Calculated properties

Crystal	Space group	Functional	E$_{form}$ [eV atom⁻¹]
CdZnO$_{2}$	Pna2$_{1}$	HSE06	-1.28
Sr3V2O8	R-3m	PBEsol	-2.95
Al$_{2}$Ga$_{4}$AsP$_{5}$	P1	r²SCAN	-0.57
Ca$_{3}$Pd$_{2}$	P4/mbm	r²SCAN	-0.59